Calculated properties

formula  space group  system  theory  remark  result
hexagonal Mg3Rh2PtIn3  P-62m  -  PET-OMat-S (machine-learned potential)  without LO-TO splitting  top optical phonon 297 cm⁻¹
orthorhombic Ru2PtNi  Cmmm  (100)-plane biaxial strain: +0.8%  HSE03  -  volume 13.3 Å³ per atom
monoclinic Ag3In2GaO6  C2/m  -  LDA  doubtful: it includes the strain energy of another functional's geometry  energy of formation -1.37 eV per atom
GeTe3  P4/mmm  -  HSE06  -  energy of formation 0.10 eV per atom
rhombohedral HgHfBr6  R-3  -  r2SCAN  -  volume 30.4 Å³ per atom
Sn2Ge3Se2S3  Cm  -  HSE06  -  calculated band gap 0.25 eV
ZnGa2SnAs4  I-42m  -  EV93  -  hole mass (harmonic mean over directions) 0.109 m_e
orthorhombic NbTaCo  Imma  -  MACE-MPA-0 (machine-learned potential)  -  volume 15.8 Å³ per atom
K2LiAlH6  Fm-3m  at 3 GPa  LDA  -  volume 10.1 Å³ per atom
rhombohedral ZnAlSbTe  R3m  -  LDA  -  volume 28.3 Å³ per atom
monoclinic TiPtS2Se2  Cm  -  HSE03  -  calculated smallest direct gap 1.143 eV
BaCoNiP2  I-4m2  -  r2SCAN  -  lowest optical phonon at the zone centre (negative if imaginary) 99.02 cm⁻¹
orthorhombic TaHfSi  Fmmm  -  LDA  -  volume 16.5 Å³ per atom
SnPbHf2O6  R3m  -  LDA  -  hole mass (harmonic mean over directions) 1.036 m_e
Ag4TeS7  P1  +2.4% biaxial strain in the (001) plane  PBEsol  -  energy relative to the unstrained cell 5.292 meV/atom; mean in-plane stress, positive in tension 1.696 GPa
Na2Mg2PSb  P4mm  -  AM05  -  energy of formation -0.51 eV per atom
hexagonal ScPtP  P-6m2  -  HSE06  -  volume 16.9 Å³ per atom
orthorhombic ordered CdS0.4Te0.6  Imm2  -  r2SCAN  -  mean electron mass 0.10 electron masses
WFeIrRh  I-4m2  -  r2SCAN  -  net moment 0.70 μB per atom
rhombohedral In3GaS3Se3  R3  -  HSE12s  -  volume 22.5 Å³ per atom
hexagonal BaCu3B2  P6/mmm  -  HSE06  -  calculated band gap 0.00 eV
tetragonal Mo2Co2PtNi  P4/mmm  -  PBEsol  without LO-TO splitting  top optical phonon 279 cm⁻¹
Fe3Si  Fm-3m  -0.8% uniaxial strain along [001]  HISS  doubtful; without LO-TO splitting  top optical phonon 318 cm⁻¹
B19 WIr  Pmma  -  r²SCAN+D3(BJ)  -  density of states within about 0.2 eV of the Fermi level 0.586 states/eV per atom; mean Fermi velocity 5.748 10⁵ m/s
Rh4Sn3Pb5  P-43m  -  r2SCAN  -  volume 23.2 Å³ per atom
tetragonal CsRbCd2P2  P4mm  (001)-plane biaxial strain: +0.8%  HSE06  -  lattice constant a 4.577 Å; lattice constant c 8.443 Å; density 4.742 g/cm³; mean distance to the nearest neighbour 3.004 Å; shortest distance from P to its first shell of neighbours 2.735 Å; longest distance from P to its first shell of neighbours 2.749 Å
tetragonal MgSc2CSn  P4/mmm  -  SevenNet-0 (machine-learned potential)  -  volume 18.2 Å³ per atom
monoclinic SrLaAgS3  C2/m  -  PBEsol  -  bulk modulus 57 GPa
trigonal InAlWO6  P-31c  (0001)-plane biaxial strain: +3%  r2SCAN  -  lattice constant a 5.132 Å; lattice constant c 8.928 Å; density 6.877 g/cm³; mean distance to the nearest neighbour 1.961 Å; shortest distance from Al to its first shell of neighbours 1.929 Å; longest distance from Al to its first shell of neighbours 1.929 Å
orthorhombic CoNiCu  Imm2  -  HSE06  doubtful: it relaxed to a cell whose proportions differ from the given one's by over 8%  energy of formation -0.03 eV per atom
Ca2Mg2Au4AlGa  C222  -  MVS  doubtful  density of states within about 0.2 eV of the Fermi level 0.430 states/eV per atom
tetragonal Mg4As2O  I4/mmm  -  LDA  -  lowest optical phonon at the zone centre (negative if imaginary) 119.9 cm⁻¹; mean electronic relative permittivity 9.261; long-wavelength refractive index (mean over directions) 3.043